Calculations on the (100) Hf$_{6}$CN$_{5}$ surface in C2/m (slab thickness = 6.8 Å) with AM05 yield an E$_{vac}$ − E$_{F}$ of 2.06 eV.

Calculations on YNi2Rh3 in Cmmm with PBE yield a volume per atom of 15.8 Å^3/atom.

Calculations on a freestanding sheet of stannous oxide in Pmn2$_{1}$ (3-layer slab) with optB88-vdW yield an ionization energy of 5.00 eV. Measurements on SnO (P4/nmm) find an ionisation energy of 4.65 eV (film, p-type, measured in air, photoelectron spectroscopy in air).

With LDA, we obtain for a freestanding sheet of HfSnS$_{2}$Se$_{2}$ in P2/m (2-layer slab) (remark: doubtful) a D(E) averaged from about 0.2 eV below to about 0.2 eV above E$_{F}$ of 0.182 states/eV per atom.

With PET-OMat-S (machine-learned potential), we obtain for Hf2Ni8As3P in Amm2 a volume per atom of 13.0 Å^3/atom.

With PBEsol, we obtain for the (11-20) surface of ZnGeN2 in R3m (8.0 Å film) an ionization energy of 5.50 eV.

With PBE+D3(BJ), we obtain for a neutral vacancy on the Sb sublattice in tetradymite-type Sb$_{2}$SeTe$_{2}$ ((0001) biaxial strain ε = +2%, 35-atom cell, relative to the pure elements) a formation energy of 2.02 eV.

Calculations on the (110) B2 MgPd surface (slab thickness = 4.5 Å) with PBEsol yield an E$_{vac}$ − E$_{F}$ of 3.61 eV.

Calculations on H$_{4}$Pb$_{2}$CuO$_{4}$BrCl in P4mm with PBEsol yield a volume per atom of 14.9 Å^3/atom.

Calculations on a neutral S vacancy in pyrargyrite (Ag3SbS3) in R3c (28-atom cell) with HSE06+D3(BJ) yield a calculated maximum gap around the Fermi energy of 1.562 eV and a calculated ε(lowest unoccupied) − ε(highest occupied) of 1.562 eV. In the lab, undoped Ag3SbS3 (pyrargyrite, R3c) shows a band gap of 1.8 eV.

With PBE, we obtain for the (110) surface of HfTiGe2Si2 in F222 (8.7 Å film) an E$_{vac}$ − E$_{F}$ of 4.01 eV.

With r²SCAN, we obtain for Y$_{3}$NbO$_{7}$ in Cmcm a hole conductivity effective mass (directional harmonic mean) of 2.017 m₀.

With WC, we obtain for a neutral vacancy on the Rh sublattice in Rh$_{3}$Al in P6$_{3}$/mmc (24-atom supercell) a D(E) averaged from about 0.4 eV below to about 0.4 eV above E$_{F}$ of 1.045 states/eV per atom.

With r2SCAN+rVV10, we obtain for In$_{3}$Ga$_{9}$TeSe$_{2}$S$_{9}$ in P31m (remark: doubtful: it includes the strain energy of another functional's geometry) a formation energy of -0.72 eV/atom.

With r2SCAN+SOC, we obtain for Y$_{2}$BiO$_{2}$ in I4/mmm a D(E) averaged from about 0.4 eV below to about 0.4 eV above E$_{F}$ of 0.128 states/eV per atom.

With PBE, we obtain for the (100) Ag$_{3}$In surface in C2/m (slab thickness = 5.0 Å) a γ$_{surf}$ of 0.58 J m⁻².